Computed values

Compound; Space group; Case; Functional; Harmonic mean of the directional hole effective masses [mₑ]; Total energy per atom referenced to zero strain [meV/atom]; Average in-plane stress (σ_xx + σ_yy)/2 (tensile > 0) [GPa]
ordered Hg0.5Zn0.5S; P3m1; -1% biaxial strain parallel to (11-20); DFT-PBEsol; 0.179; 1.519; -1.011